Simulation summary

[r2SCAN with semicore states] amorphous InGaZnO4 (cooled at 3 K/ps), O atom (bonded to 3 In and 1 Zn at 2.03 to 2.20 Å), defect-free, quenched sample 2 (remark: such values missed their lab check; a learned potential made the glass): quadrupole coupling C_Q of ¹⁷O = -2.34 MHz